When a substrate-free HfO2 film 6 cation layers thick, cut parallel to the (001) plane of the monoclinic P21/c crystal (2×1 cell, bare, doped with 2 Gd for Hf and 1 O vacancy per 53 Å² cell, dopants in the middle layers) is calculated with LDA on r2SCAN+rVV10 geometries (remark: not checked against measurements; the doped film is only metastable), the energy of solution of bixbyite Gd2O3 with formation of monoclinic HfO2 is 0.791 eV per Gd and the absolute change on doping in the vacuum-level difference between the two faces is 0.47 eV.